- Co2PdNi3 [P3m1], -3% biaxial strain in the (0001) plane: GGA-PBEsol relative change in the (0001) interplanar spacing 1.921 %
- ilmenite NaSbO₃, (0001) in-plane biaxial strain of +2.4%: GGA-PBE relative change in the (0001) interplanar spacing -1.218 %
- rhombohedral TaTiC₂ [R3̄m], (0001) in-plane biaxial strain of +1.5%: GGA-PBEsol relative change in the (0001) interplanar spacing -0.922 %
- InAlO3 [R3], +1.5% biaxial strain in the (0001) plane: GGA-PBEsol relative change in the (0001) interplanar spacing -0.858 %
- trigonal MoWS₂Se₂ [P3m1], (0001) in-plane biaxial strain of +1.5%: PBE+D3(BJ) relative change in the (0001) interplanar spacing -0.527 %
- rhombohedral HfSiC₂ [R3m], (0001) in-plane biaxial strain of +2.25%: GGA-PBE relative change in the (0001) interplanar spacing -1.188 %
- trigonal Cu₃Ni₄Co₃ [P3m1], (0001) in-plane biaxial strain of -2%: GGA-PBEsol relative change in the (0001) interplanar spacing 1.268 %
- hexagonal HfCdRb₂Se₄ [P6̄m2], (0001) in-plane biaxial strain of +0.75%: GGA-PBE relative change in the (0001) interplanar spacing -0.773 %
- ZnSiN2 [R-3m], -3% biaxial strain in the (0001) plane: GGA-PBE relative change in the (0001) interplanar spacing 1.135 %
- rhombohedral GeSi₁₃ [R3m], (0001) in-plane biaxial strain of +2.4%: GGA-PBEsol relative change in the (0001) interplanar spacing -1.021 %
- trigonal InZnNiSb [P3m1], (0001) in-plane biaxial strain of +1%: GGA-PBE relative change in the (0001) interplanar spacing -0.582 %
- rhombohedral GaBP₂ [R3m], (0001) in-plane biaxial strain of -1.5%: r²SCAN relative change in the (0001) interplanar spacing 0.494 %
- WMoS3Se [P3m1], +0.5% biaxial strain in the (0001) plane: PBE+D3(BJ) relative change in the (0001) interplanar spacing -0.169 %
- trigonal WNbS₂Se₂ [P3m1], (0001) in-plane biaxial strain of +1%: PBE+D3(BJ) relative change in the (0001) interplanar spacing -0.257 %
- trigonal AlGa₂N₃ [P3m1], (0001) in-plane biaxial strain of +2%: GGA-PBEsol relative change in the (0001) interplanar spacing -0.813 %
- hexagonal ZrN [P6₃/mmc], (0001) in-plane biaxial strain of +1.5%: GGA-PBEsol relative change in the (0001) interplanar spacing -0.649 %
- rhombohedral CuFe₅Se₆ [R3̄], (0001) in-plane biaxial strain of +1.5%: GGA-PBE relative change in the (0001) interplanar spacing -0.713 %
- trigonal TiS₂ [P3̄m1], (0001) in-plane biaxial strain of +1.5%: PBE+D3(BJ) relative change in the (0001) interplanar spacing -0.586 %
- rhombohedral InSc₄N₅ [R3̄m], (0001) in-plane biaxial strain of -3%: GGA-PBEsol relative change in the (0001) interplanar spacing 1.510 %
- Pb2SnTiO6 [R3m], -2% biaxial strain in the (0001) plane: GGA-PBE relative change in the (0001) interplanar spacing 1.331 %
- O3-ScNaO₂, (0001) in-plane biaxial strain of +4.5%: GGA-PBEsol relative change in the (0001) interplanar spacing -2.086 %
- rhombohedral NiMgO₂ [R3̄m], (0001) in-plane biaxial strain of +2.4%: GGA-PBEsol relative change in the (0001) interplanar spacing -1.907 %
- Al2PSb [R3m], -0.8% biaxial strain in the (0001) plane: GGA-PBEsol relative change in the (0001) interplanar spacing 0.425 %
- trigonal GaIn₃Se₃S [P3m1], (0001) in-plane biaxial strain of -3%: PBE+D3(BJ) relative change in the (0001) interplanar spacing 2.081 %
- rhombohedral NiPtTe₂ [R3m], (0001) in-plane biaxial strain of +1.5%: PBE+D3(BJ) relative change in the (0001) interplanar spacing -1.763 %
- Mo2S3Se [P3m1], +3% biaxial strain in the (0001) plane: PBE+D3(BJ) relative change in the (0001) interplanar spacing -1.015 %
- hexagonal ReMo₂NbS₈ [P6̄m2], (0001) in-plane biaxial strain of -2.25%: PBE+D3(BJ) relative change in the (0001) interplanar spacing 0.895 %
- Sc2Ge2Te5 [P-3m1], +3% biaxial strain in the (0001) plane: rev-vdW-DF2 relative change in the (0001) interplanar spacing -2.151 %
- hexagonal Ni₃N [P6₃22], (0001) in-plane biaxial strain of +2%: GGA-PBE relative change in the (0001) interplanar spacing -2.212 %
- rhombohedral Zn₅MgO₆ [R3], (0001) in-plane biaxial strain of +1%: GGA-PBE relative change in the (0001) interplanar spacing -0.968 %
- InGaSe2 [P3m1], +0.75% biaxial strain in the (0001) plane: r2SCAN+D3(BJ) relative change in the (0001) interplanar spacing -0.426 %
- Ga3AsSb2 [P3m1], +1% biaxial strain in the (0001) plane: r²SCAN relative change in the (0001) interplanar spacing -0.438 %